First-principles data

With PBEsol, we obtain for B_C (site 2 of 2) in Si2CGe (R3m) (1-in-8 replacement) an energy of substitution of -0.91 eV. With PBE+D3(BJ), we obtain for Nb_Ti in TiSnS4 (P2/m) (1-in-4 replacement) an energy of substitution of 0.70 eV. Calculations on N_C (site 2 of 3) in SnGe2C3 (Cc) (1-in-18 replacement) with PBE (remark: doubtful: it includes the strain energy of another functional's geometry) yield an energy of substitution of -0.10 eV. Calculations on Cl substituting for Te in rock-salt LaTe (Fm-3m) (1 in 16) with rSCAN (remark: doubtful: it includes the strain energy of another functional's geometry) yield an energy of substitution of 0.43 eV. With PET-MAD-S 1.6 (machine-learned potential), we obtain for Nb substituting for Ta in TaWMoN3 (P3m1) (1 in 4) an energy of substitution of -0.14 eV. Calculations on P substituting for Se in WMo3Se2Te6 (P-6m2) (1 in 6) with PET-OMat-S (machine-learned potential) (remark: doubtful: it includes the strain energy of another functional's geometry) yield an energy of substitution of 1.00 eV. With SevenNet-l3i5 (machine-learned potential), we obtain for Mn_Co in Co (Fm-3m) (1-in-27 replacement) an energy of substitution of 0.56 eV. Calculations on Ti substituting for Ga in Ga2AlN3 (Immm) (1 in 10) with MACE-MPA-0 (machine-learned potential) yield an energy of substitution of -2.85 eV. With MACE-MPA-0 (machine-learned potential), we obtain for Cl substituting for Se (site 1 of 2) in Zn3SSe2 (P3m1) (1 in 8) an energy of substitution of 0.18 eV. Calculations on Pb_Sn in Ba2TiSnO6 (Fm-3m) (1-in-4 replacement) with PET-MAD-S 1.6+D3(BJ) (machine-learned potential) yield an energy of substitution of 2.91 eV. With PBEsol, we obtain for Pb_Nb in TaNbC2 (Pmma) (1-in-8 replacement) an energy of substitution of 7.88 eV. Calculations on Bi_Ti in 1T-TiSe2 (P-3m1) (1-in-9 replacement) with PBE+D3(BJ) yield an energy of substitution of 3.63 eV. With r2SCAN, we obtain for Ga_Si in PbSiGe2 (P-4m2) (1-in-8 replacement) (remark: doubtful: it includes the strain energy of another functional's geometry) an energy of substitution of -0.39 eV. Calculations on Se_S (site 2 of 4) in Zn5S4Te (Cm) (1-in-12 replacement) with PBEsol yield an energy of substitution of 0.26 eV. Calculations on Al_Hg (site 3 of 3) in HgZnS2 (P3m1) (1-in-9 replacement) with revPBE+D3(BJ) (remark: doubtful: it includes the strain energy of another functional's geometry) yield an energy of substitution of -1.67 eV. Calculations on P_O (site 1 of 3) in GeSi3O8 (Cmmm) (1-in-16 replacement) with rVV10 (remark: doubtful: it includes the strain energy of another functional's geometry) yield an energy of substitution of 8.27 eV. With PBE, we obtain for Zn_In in Sc2InAl2N5 (R3m) (1-in-4 replacement) (remark: doubtful: it includes the strain energy of another functional's geometry) an energy of substitution of -0.05 eV. Calculations on B_Si in 3C-SiC (F-43m) (1-in-27 replacement) with PBE yield an energy of substitution of 2.43 eV. With SevenNet-l3i5+D3(BJ) (machine-learned potential), we obtain for As_N in Ga3NP2 (P3m1) (1-in-4 replacement) an energy of substitution of -0.66 eV. Calculations on Zn_Cu in CuAlTe2 (R-3m) (1-in-7 replacement) with MACE-MPA-0 (machine-learned potential) yield an energy of substitution of -0.40 eV. Calculations on Li_Au in Au (I4/mmm) (1-in-27 doping, with +1.6% equibiaxial strain parallel to (001)) with PBEsol yield an energy of substitution of -1.35 eV. Calculations on Sc_Ca in CaMgF4 (P4/mmm) (1-in-4 replacement) with PBEsol yield an energy of substitution of 1.92 eV. With PET-OMat-S (machine-learned potential), we obtain for Se substituting for S (site 3 of 4) in MoReS4 (P-1) (1 in 16) (remark: doubtful: it includes the strain energy of another functional's geometry) an energy of substitution of 0.41 eV. Calculations on Al substituting for Si (site 4 of 7) in Ge5Si7 (P3m1) (1 in 21) with PET-OMat-S (machine-learned potential) yield an energy of substitution of 0.43 eV.